## trigonal Zr3SSe5 [#157]
r2SCAN+D3(BJ) results
average volume per atom: 25 Å³ per atom

## cubic FeIrRhGe [#216]
MS-PBEl results
average volume per atom: 14 Å³ per atom

## rhombohedral CaHOF [#160], biaxial ε_∥ = +0.8%, (0001) plane
vdW-DF3-opt2 results
average volume per atom: 14 Å³ per atom

## tetragonal BaZn2InSn [#119]
PBEsol results
average volume per atom: 24 Å³ per atom